HgSnBi2 [Fm-3m] / r2SCAN (remark: doubtful) / density of states within about 0.2 eV of the Fermi level 0.638 states/eV per atom / mean Fermi velocity 8.574 10⁵ m/s